First-principles data

HSE06-D3(BJ)//r2SCAN+rVV10 with a CCSD(T) cluster correction predicts that the reaction O-SiH(NMe2)2* + NH3 → O-Si(NH2)(NMe2)2* + H2 (co-reactant's ligand exchange; following O-H* + SiH(NMe2)3 → O-SiH(NMe2)2* + HNMe2; the grafted Si is bonded to one O of the surface) on (101) surface of α-cristobalite SiO2 with 4.9 Q³ silanols per nm² (A_cell = 1.63 nm²) (remark: not checked against measurements) has an E(pre-reaction complex) − E(surface) − E(gas-phase reactant) of -0.64 eV, an energy of reaction ΔE_r (reactants and products both separated) of -0.57 eV and an energy change on going from infinitely separated reactants to surface-bound products, before any desorb of -0.16 eV.

HSE06-D3(BJ)//r2SCAN+rVV10 with a CCSD(T) cluster correction predicts that the etch step (*Si)(*SiH)2SiI + HI(g) → (*Si)(*SiH)SiI2 + *SiH2 (HI breaking the Si-Si chain bond) on Si(110), with one H on each top Si atom (1.25 nm² cell) (remark: not checked against measurements) has an E_ads = E(surface + reactant) − E(surface) − E(reactant) of -0.23 eV and a relative energy of the product (separated reactants = 0) of 1.83 eV.

HSE06-D3(BJ)//r2SCAN+rVV10 gives the etch step (*C)3Si• + CH3F(g) → (*C)3SiF + CH3(g) (the dangling bond taking F from CH3F) on 4H-SiC(0001), with one H on each top Si atom (0.98 nm² cell) (remark: not checked against measurements; on the hexagonally stacked one of this polytype's two terraces) an E_ads = E(surface + reactant) − E(surface) − E(reactant) of -0.12 eV, an energy of reaction for infinitely separated reactants and products of -1.68 eV, a final-state energy relative to the separated reactants (products still adsorbed) of -1.81 eV and a desorption energy of the gas-phase product of 0.13 eV.

HSE06-D3(BJ)//r2SCAN+rVV10 with a CCSD(T) cluster correction gives the etch step (*Ge)2(*SiH)Ge• + CH3Cl(g) → (*Ge)2(*SiH)GeCl + CH3(g) (the dangling bond taking Cl from CH3Cl) on H-terminated Si0.5Ge0.5(100)-(2×1) with one H per dimer atom (A_cell = 1.22 nm²) (remark: not checked against measurements; one random arrangement of the alloy) an E_ads = E(surface + reactant) − E(surface) − E(reactant) of -0.27 eV, an energy of reaction for infinitely separated reactants and products of -0.08 eV, a final-state energy relative to the separated reactants (products still adsorbed) of -0.13 eV and a desorption energy of the gas-phase product of 0.05 eV.

r2SCAN+rVV10 gives the etch step PF3(g) → F (on 2 Hf) + PF2 (on 1 Hf and 1 O), with the surface's Hf-O parted (PF3 breaking its P-F bond) on bare (001) surface of monoclinic HfO2 (1.06 nm² slab cell) (remark: not checked against measurements; the surface is metastable, as it has a lower form) an E_ads of the reactant prior to reaction (more negative = stronger binding) of -0.87 eV and an energy of reaction, separated reactants to product of -3.26 eV.